First-principles data

orthorhombic Rh2Si(012) slab in Pnma, No. 62, outer planes as cut: Si/Si/Rh/Rh at depths of 0.0/0.2/0.4/0.5 Å, axes: 5.5 × 3.9 × 7.4 Å by r²SCAN+rVV10//rev-vdW-DF2 (remark: not checked against measurements) -> E_surf (at mid-range chemical potentials) 2.56 J m-2
InGaZnO4 quenched into the amorphous state at 270 K ps⁻¹, O atom (bonded to 1 In and 2 Zn; to 1 In, 1 Ga and 2 Zn without the defect; 2.90 Å from the defect) at an O vacancy (charge 0; the missing O was bonded to 1 In, 1 Ga and 1 Zn; nearest metals Ga at 1.6 Å, In at 2.4 Å, Zn at 2.5 Å, Zn at 2.8 Å and In at 3.0 Å) by DFT-r2SCAN (remark: such values missed their lab check; a learned potential made the glass; it may ionize in a larger cell) -> ¹⁷O C_Q 4.01 MHz, quadrupolar asymmetry parameter η_Q 0.35
gaseous GeH3I⁺, doublet, cation of: iodogermane by ωB97X-D3(BJ) -> charge on the Ge atom from Hirshfeld population analysis (HPA) 0.44 e, Hirshfeld charge on each H atom 0.01 e, charge on the I atom from Hirshfeld population analysis (HPA) 0.53 e, Hirshfeld ρ_s(Ge) 0.02, Hirshfeld spin density on each hydrogen atom 0.00, Hirshfeld ρ_s(I) 0.95
wurtzite-structure AlN containing 8.33 at.% zinc and 8.33 at.% silicon relative to total cations, (0001) film biaxially strained by 0%, one Al40Zn4Si4N48 SQS, P reversal in 48 f.u., lowest path found, path unconstrained by r²SCAN+rVV10 (remark: not checked against measurements) -> energy barrier to polarisation reversal, ΔE_b 90.7 meV per formula unit
junction of two C11b-phase MoSi2(110) electrodes with interfacial O at an areal density of 15.5 atoms nm⁻², stack order bottom → top, close-packed rows ∥ by LDA + Landauer transport (remark: the same calculation in r2SCAN missed its lab check on sharp joins of pure metals; an idealized interface; sensitive to the cell, as the crystal has few channels; its magnetic state is unsure; a lower structure may exist) -> spin-up resistance-area product 81.8 fΩ m², spin-resolved specific resistance (spin down) 81.8 fΩ m²
cubic platinum dialuminide in Fm-3m, No. 225, F at a vacancy trap on the Al sublattice, F–Al coordination number 2, V_Al rearranged to V_Pt + Pt_Al by DFT-r2SCAN -> partial charge on fluorine from Bader analysis -1.00 e, F Bader volume 13.0 Å³
AlH2* + CuI* → AlH2I* + Cu* step on the (001) surface of θ-CuAl2 with Al termination by optB88-vdW//rev-vdW-DF2 (remark: this method puts whole depositions too far uphill; the surface itself rearranges) -> reaction energy relative to isolated adsorbed species, without coadsorbate interactions 0.24 eV
bare monoclinic HfO2(-111), band of the symmetric C-H stretch of CH3 bonded to Si (3 modes per cell) at the reacting site after the step SiMe3(NMe2) → SiMe3* + NMe2*, 1.3 nm² cell by DFT-PBEsol (remark: not checked against measurements; the product may have lower forms) -> out-of-plane IR intensity per cell 1.2 km/mol
Mn substitution for Ni at the (110) TB in MnP-type NiSi, most stable solute configuration, Γ = 1/0.68 atoms/nm² by DFT-r2SCAN -> smallest Mn-Si spacing around the Mn solute 2.30 angstrom, smallest Mn-Ni spacing around the Mn solute 2.60 angstrom, Bader partial charge of the Mn impurity atom 0.23 e, Hirshfeld magnetic moment on the Mn solute atom 2.04 μ_B, Voronoi atomic volume of segregated Mn 11.7 Å³
aluminum nitride, As(N) defect, N_defect = 1E+20 cm-3, zero defect charge by HSE06 (partly with r²SCAN force constants) + T-matrix and Boltzmann transport (remark: the same calculation in r2SCAN missed its lab check) -> mean inverse phonon lifetime at 2 THz from defect-induced force-constant changes alone 0.31 ns⁻¹, mean inverse phonon lifetime at 3 THz from defect-induced force-constant changes alone 2.0 ns⁻¹, mean inverse phonon lifetime at 4 THz from defect-induced force-constant changes alone 9.0 ns⁻¹, mean inverse phonon lifetime at 6 THz from defect-induced force-constant changes alone 150 ns⁻¹, mean inverse phonon lifetime at 8 THz from defect-induced force-constant changes alone 110 ns⁻¹, mean inverse phonon lifetime at 12 THz from defect-induced force-constant changes alone 85 ns⁻¹
amorphous InGaO_x (In/Ga = 1/2), O atom (bonded to 1 In and 2 Ga; 3.27 Å from the defect) at interstitial H (charge -1; as H on metal; nearest metals Ga at 1.5 Å, Ga at 2.2 Å, Ga at 2.8 Å, Ga at 3.1 Å and Ga at 3.7 Å) by LAK on r²SCAN geometries (remark: such values missed their lab check; a learned potential made the glass; usually not the lowest form at this charge; includes a lasting rearrangement of the glass) -> ¹⁷O C_Q -5.34 MHz
a-InGaZnO (In:Ga:Zn = 2:1:3), Ga atom (neighbours O at 1.84, 1.85 and 1.86 Å; H at 1.61 Å; nearest metal In at 3.03 Å; 1.61 Å from the defect) at an O vacancy holding two H (charge 0; as two H on metals; the missing O was bonded to 1 In, 1 Ga and 2 Zn; nearest metals Ga at 1.9 Å, Zn at 2.1 Å, Zn at 2.1 Å, In at 2.4 Å and Zn at 3.3 Å) by HSE06 on r²SCAN geometries (remark: such values missed their lab check; a learned potential made the glass) -> ⁷¹Ga quadrupole coupling constant (C_Q) 14.6 MHz, quadrupolar asymmetry parameter η_Q 0.68
fcc Cu(111) / ≈10 Å melt-quenched a-Ti2ON / fcc Cu(111), lowest-energy sample out of 3 small ones, listed bottom-up, close-packed directions aligned, the two leads aligned by r²SCAN + Landauer transport (remark: this method missed its lab check on sharp joins of pure metals; a learned potential made the glass) -> RA product 4.04 fΩ m², average reflection probability R 81.8 %, specific Landauer conductance (per unit area) 0.2025 ×10¹⁵ S/m²
SiC (polytype 3C, space group F-43m, dopant Sn, C-site dopant occupancy 6.25%, concentration 3.0×10²¹ cm⁻³), periodic charge-neutral doping, pristine r2SCAN lattice constants, SOC not included by TASK on r²SCAN geometries (remark: not checked against measurements; the doped cell is a semimetal; the valence band edge is ill-defined) -> calculated mean energy of the lowest impurity band in the gap (above the valence band edge) 0.50 eV, calculated bottom of the lowest impurity band in the gap (above the valence band edge) 0.26 eV, calculated top of the lowest impurity band in the gap (above the valence band edge) 1.20 eV, filling of the lowest impurity band in the gap 100 %, share on Sn of the lowest impurity band in the gap 36 %, share on Sn's neighbors of the lowest impurity band in the gap 22 %
initially bare MgO(100), after replacing 5.7 O per nm² by 2 Br each, 1.41 nm² cell by r²SCAN+rVV10 (remark: a rebuilt layer, which a real surface needn't reach; from a provisional projection) -> mean ICOHP of the intact Mg–O back bonds before modification, for surface Mg bonded to 1 Br of the added atoms -1.39 eV, ⟨ICOHP⟩ of intact Mg–O backbonds, after modification, surface Mg with 1 added Br -1.48 eV
a-Si:H with C_H = 10 at.% (simulation cell: H12Si108), reaction Si-Si + H2O → Si-OH + H-Si of one molecule with one Si-Si bond, at one 2.43 Å bond picked for a low transition state and for a low product, with the attacked Si bonded to 4 Si, and the leaving Si to 4 Si at angles of 62°, 91° and 119° to the bond by rev-vdW-DF2 on r²SCAN+rVV10 geometries (remark: barely checked against measurements; a learned potential made the glass; some cells of the glass have a lower form; probably about 0.2 eV too low, to judge by coupled cluster on molecules; the highest of 2 saddles) -> ΔE‡ (relative to the separated gas molecule and glass) 0.78 eV